DFT results

[transition-state theory on optB88-vdW//r²SCAN+rVV10 (no better than guessing on published processes)] clean TiN(100) vs. a-SiO2 with 4.1 OH/nm², initial uptake of MoOCl4 after the inhibitor pyridine (100 Pa; a layer with a one-molecule gap in each cell wherever it stays), under 10 Pa of precursor (remark: r2SCAN+rVV10 missed its lab check on sticking probabilities; first steps on ideal surfaces, not a film's selectivity; one patch of a glass that a learned potential made; the slab has a lower form; this approach missed its lab check on selectivity; uptake on TiN(100) may be too high): log10 of the uptake rate on TiN(100) over that on SiO2 (250 °C) = 1.1, log10 of the uptake rate on TiN(100) over that on SiO2 (400 °C) = 1.9